Calculated properties

1. Cs2CoS2F (P-3m1, no. 164): r²SCAN (remark: without LO-TO splitting) highest optical phonon frequency at Γ 335 cm^-1
2. Nb2AlC (R3m, no. 160): r²SCAN atomic volume 14.5 Å3/atom
3. FrRbAg2Te2 (P-3m1), at 4.5 GPa: r²SCAN atomic volume 31.9 Å3/atom
4. Ba3Sr (Pmm2): r²SCAN electronic DOS in a window of about ±0.2 eV centered on the Fermi energy 1.532 states/eV per atom, mean Fermi speed 1.976 10⁵ m/s, orientationally averaged unscreened plasma frequency 1.601 eV, ρ × λ (directional average) 43.97 10⁻¹⁶ Ω m²